Simulation summary

Ti8C2N3 (C2/m), at 12 GPa
functional: v2-sregTM
N(E) within ~0.4 eV of EF: 0.487 states/eV per atom